Calculated properties

DD-RSH-CAM predicts that a strontium-on-bismuth antisite in Sr₂Bi₂O₅ (#11) (site 2e at 0.62 0.25 0.04) has a (2+/1+) level relative to the valence band maximum of 1.30 eV, a (2+/1+) level's depth below the conduction band minimum of 2.77 eV, a (1+/1-) level relative to the valence band maximum of 1.93 eV and a (1+/1-) level's depth below the conduction band minimum of 2.14 eV.